AMSET without the carriers' screening of phonons (r2SCAN's bands fitted to HSE06's, with spin-orbit coupling) gives OsSi2 in Cmce (temperature: 900, bands: hse06, carriers: electrons, doping: 19) a Seebeck coefficient calculated with AMSET at 900 K and an electron concentration of 10¹⁹ cm⁻³ of -369 uV/K, a peak n-type thermoelectric power factor S²σ at 900 K from AMSET of 18.5 μW/(cm K²), a maximum n-type power factor along the best axis at 900 K (AMSET) of 29.1 μW/(cm K²), an AMSET peak σS² along the most favourable axis divided by σS² along the least favourable axis at equal n-type doping and 900 K of 2.7 and a zT_max (n-type, 900 K, assumed κ_lat) of 0.96.
AMSET without the carriers' screening of phonons (r2SCAN's bands fitted to HSE06's, with spin-orbit coupling) predicts that LiMoO2 in P-1 (temperature: 900, bands: hse06, carriers: electrons, doping: 19) has a Seebeck coefficient calculated with AMSET at 900 K and an electron concentration of 10¹⁹ cm⁻³ of -588 uV/K, a peak n-type thermoelectric power factor S²σ at 900 K from AMSET of 12.8 μW/(cm K²), a maximum n-type power factor along the best axis at 900 K (AMSET) of 29.7 μW/(cm K²), an AMSET peak σS² along the most favourable axis divided by σS² along the least favourable axis at equal n-type doping and 900 K of 99.1 and a zT_max (n-type, 900 K, assumed κ_lat) of 0.86.
AMSET without the carriers' screening of phonons (r2SCAN's bands fitted to HSE06's, with spin-orbit coupling) predicts that HgS (mercury sulfide) in Pnma (temperature: 900, bands: hse06, carriers: electrons, doping: 19) has a Seebeck coefficient calculated with AMSET at 900 K and an electron concentration of 10¹⁹ cm⁻³ of -471 uV/K, a peak n-type thermoelectric power factor S²σ at 900 K from AMSET of 15.6 μW/(cm K²), a maximum n-type power factor along the best axis at 900 K (AMSET) of 26.9 μW/(cm K²), an AMSET peak σS² along the most favourable axis divided by σS² along the least favourable axis at equal n-type doping and 900 K of 10.2 and a zT_max (n-type, 900 K, assumed κ_lat) of 0.80.
AMSET without the carriers' screening of phonons (r2SCAN's bands fitted to HSE06's, with spin-orbit coupling) predicts that ScSe2Tl in R-3m (temperature: 900, bands: hse06, carriers: electrons, doping: 19) has a Seebeck coefficient calculated with AMSET at 900 K and an electron concentration of 10¹⁹ cm⁻³ of -513 uV/K, a peak n-type thermoelectric power factor S²σ at 900 K from AMSET of 11.9 μW/(cm K²), a maximum n-type power factor along the best axis at 900 K (AMSET) of 15.2 μW/(cm K²), an AMSET peak σS² along the most favourable axis divided by σS² along the least favourable axis at equal n-type doping and 900 K of 2.8 and a zT_max (n-type, 900 K, assumed κ_lat) of 0.74.
AMSET without the carriers' screening of phonons (r2SCAN's bands fitted to HSE06's, with spin-orbit coupling) gives Pb2TeSe in R-3m (temperature: 900, bands: hse06, carriers: electrons, doping: 19) a Seebeck coefficient calculated with AMSET at 900 K and an electron concentration of 10¹⁹ cm⁻³ of -200 uV/K, a peak n-type thermoelectric power factor S²σ at 900 K from AMSET of 17.8 μW/(cm K²), a maximum n-type power factor along the best axis at 900 K (AMSET) of 17.9 μW/(cm K²), an AMSET peak σS² along the most favourable axis divided by σS² along the least favourable axis at equal n-type doping and 900 K of 1.0 and a zT_max (n-type, 900 K, assumed κ_lat) of 0.64.
AMSET without the carriers' screening of phonons (r2SCAN's bands fitted to HSE06's, with spin-orbit coupling) gives Pb3SeTe2 in P-3m1 (temperature: 900, bands: hse06, carriers: electrons, doping: 19) a Seebeck coefficient calculated with AMSET at 900 K and an electron concentration of 10¹⁹ cm⁻³ of -203 uV/K, a peak n-type thermoelectric power factor S²σ at 900 K from AMSET of 20.1 μW/(cm K²), a maximum n-type power factor along the best axis at 900 K (AMSET) of 20.7 μW/(cm K²), an AMSET peak σS² along the most favourable axis divided by σS² along the least favourable axis at equal n-type doping and 900 K of 1.0 and a zT_max (n-type, 900 K, assumed κ_lat) of 0.69.
AMSET without the carriers' screening of phonons (r2SCAN's bands fitted to HSE06's, with spin-orbit coupling) gives SSb2Se2 in Pnma (temperature: 900, bands: hse06, carriers: electrons, doping: 19) a Seebeck coefficient calculated with AMSET at 900 K and an electron concentration of 10¹⁹ cm⁻³ of -414 uV/K, a peak n-type thermoelectric power factor S²σ at 900 K from AMSET of 7.6 μW/(cm K²), a maximum n-type power factor along the best axis at 900 K (AMSET) of 18.8 μW/(cm K²), an AMSET peak σS² along the most favourable axis divided by σS² along the least favourable axis at equal n-type doping and 900 K of 17.4 and a zT_max (n-type, 900 K, assumed κ_lat) of 0.54.
AMSET without the carriers' screening of phonons (r2SCAN's bands fitted to HSE06's, with spin-orbit coupling) predicts that KBaYMoO6 in F-43m (temperature: 900, bands: hse06, carriers: electrons, doping: 19) has a Seebeck coefficient calculated with AMSET at 900 K and an electron concentration of 10¹⁹ cm⁻³ of -523 uV/K, a peak n-type thermoelectric power factor S²σ at 900 K from AMSET of 9.0 μW/(cm K²), a maximum n-type power factor along the best axis at 900 K (AMSET) of 9.0 μW/(cm K²), an AMSET peak σS² along the most favourable axis divided by σS² along the least favourable axis at equal n-type doping and 900 K of 1.0 and a zT_max (n-type, 900 K, assumed κ_lat) of 0.58.